Computed values

Q: What does PET-MAD-S 1.6 (machine-learned potential) give for Sc2Hg3Sb4 (space group P-43m) (+3.6% uniaxial strain along [110], other dimensions held)?
A: The total energy per atom referenced to zero strain is 9.122 meV per atom and the axial stress under uniaxial loading (tensile positive) is 2.398 GPa.

Q: What does PET-OMat-S (machine-learned potential) give for Mn2FeAs (space group F-43m) (+2% biaxial strain in the (110) plane)?
A: The total energy per atom referenced to zero strain is 7.781 meV per atom and the mean in-plane stress σ_∥ (positive = tensile) is 5.067 GPa.

Q: What does PET-OMAD-S (machine-learned potential) give for Sc2Al (space group P6_3/mmc) (-0.5% biaxial strain in the (10-10) plane)?
A: The total energy per atom referenced to zero strain is 0.424 meV per atom and the mean in-plane stress σ_∥ (positive = tensile) is -0.648 GPa.

Q: What does CHGNet 0.3.0 (machine-learned potential) give for LiSmPd2P2 (space group P-3m1) (+1.2% uniaxial strain along [1-100])?
A: The total energy per atom referenced to zero strain is 0.443 meV per atom and the axial stress under uniaxial loading (tensile positive) is 0.777 GPa.

Task: estimate the MACE-MPA-0 (machine-learned potential) result for HfVO4 (space group I4_1md) (+1.5% uniaxial strain along [100], other dimensions held).
Answer: total energy per atom referenced to zero strain 3.023 meV per atom and axial stress under uniaxial loading (tensile positive) 5.442 GPa

Task: estimate the SevenNet-l3i5 (machine-learned potential) result for CrPtPdNi (space group P2/m) (-0.8% biaxial strain in the (010) plane).
Answer: total energy per atom referenced to zero strain 1.649 meV per atom and mean in-plane stress σ_∥ (positive = tensile) -2.417 GPa

Task: estimate the HSE06 result for Au3AgIn3Sb2 (space group I-4m2) (-3% biaxial strain in the (110) plane) (remark: doubtful).
Answer: total energy per atom referenced to zero strain 9.354 meV per atom

Task: estimate the HISS result for SrAg4Zn (space group P-6m2) (+2% biaxial strain in the (0001) plane).
Answer: total energy per atom referenced to zero strain 4.697 meV per atom and mean in-plane stress σ_∥ (positive = tensile) 1.355 GPa

Task: estimate the PBEsol result for B20 CoGe (-3.6% biaxial strain in the (001) plane, other dimensions held).
Answer: total energy per atom referenced to zero strain 49.12 meV per atom and mean in-plane stress σ_∥ (positive = tensile) -19.96 GPa

Task: estimate the r²SCAN result for Rb2CoF4 (space group I4/mmm) (-1% uniaxial strain along [110]) (remark: doubtful).
Answer: total energy per atom referenced to zero strain 0.422 meV per atom

Task: estimate the MACE-MPA-0 (machine-learned potential) result for Ni3AgSn2Sb (space group Cm) (-3% biaxial strain in the (100) plane).
Answer: total energy per atom referenced to zero strain 13.08 meV per atom and mean in-plane stress σ_∥ (positive = tensile) -3.869 GPa

Task: estimate the PBEsol result for In3AlAs2Sb2 (space group P-4m2) (+1.2% uniaxial strain along [100]).
Answer: total energy per atom referenced to zero strain 0.625 meV per atom and axial stress under uniaxial loading (tensile positive) 0.732 GPa

Q: What does revTPSS give for cubic perovskite SrVO3 (+4.5% shear strain between [110] and [001]) (remark: doubtful)?
A: The total energy per atom referenced to zero strain is 8.512 meV per atom and the tangential stress is 5.316 GPa.

Q: What does SevenNet-0 (machine-learned potential) give for TiAgGa (space group P63/mmc) (+1% biaxial strain in the (0001) plane)?
A: The total energy per atom referenced to zero strain is 1.836 meV per atom and the mean in-plane stress σ_∥ (positive = tensile) is 1.714 GPa.

Q: What does PBEsol give for Sc4Au3Cu (space group P4/mmm) (+1.5% biaxial strain in the (001) plane) (remark: doubtful)?
A: The total energy per atom referenced to zero strain is 3.709 meV per atom.

Task: estimate the PBEsol result for Ge6SSe3Te2 (space group P3m1) (+3% biaxial strain in the (0001) plane).
Answer: total energy per atom referenced to zero strain 12.93 meV per atom and mean in-plane stress σ_∥ (positive = tensile) 3.055 GPa

Task: estimate the SevenNet-l3i5 (machine-learned potential) result for LiYbAg2Sb2 (space group P-3m1) (+3% biaxial strain in the (0001) plane, other dimensions held).
Answer: total energy per atom referenced to zero strain 13.47 meV per atom and mean in-plane stress σ_∥ (positive = tensile) 2.990 GPa

Q: What does r²SCAN give for Na5CuO2Te (space group P4/mmm) (+2.4% shear strain between [100] and [001])?
A: The total energy per atom referenced to zero strain is 0.374 meV per atom and the tangential stress is 0.262 GPa.

Q: What does Vashishta (force field) give for 21H-SiC (-2% biaxial strain in the (0001) plane)?
A: The total energy per atom referenced to zero strain is 12.41 meV per atom and the mean in-plane stress σ_∥ (positive = tensile) is -9.978 GPa.

Q: What does LDA give for Co3Pd5 (space group P4/mmm) (+3% biaxial strain in the (001) plane)?
A: The total energy per atom referenced to zero strain is 17.26 meV per atom and the mean in-plane stress σ_∥ (positive = tensile) is 6.405 GPa.

Q: What does PET-OMat-S (machine-learned potential) give for La4PdPt3Si4 (space group C2) (-1% biaxial strain in the (001) plane)?
A: The total energy per atom referenced to zero strain is 1.749 meV per atom and the mean in-plane stress σ_∥ (positive = tensile) is -1.305 GPa.

Task: estimate the MACE-MPA-0 (machine-learned potential) result for Ag3PO4 (space group P-43n) (-1.6% uniaxial strain along [001]).
Answer: total energy per atom referenced to zero strain 0.537 meV per atom and axial stress under uniaxial loading (tensile positive) -0.762 GPa

Task: estimate the SevenNet-0 (machine-learned potential) result for Ti5Ni3 (space group P4/mmm) (+1.2% biaxial strain in the (001) plane).
Answer: total energy per atom referenced to zero strain 1.014 meV per atom and mean in-plane stress σ_∥ (positive = tensile) 1.041 GPa

Q: What does GFN1-xTB (tight binding) give for rhombohedral graphite (C) (space group R-3m) (+2.4% uniaxial strain along [1-100])?
A: The total energy per atom referenced to zero strain is 15.90 meV per atom and the axial stress under uniaxial loading (tensile positive) is 24.59 GPa.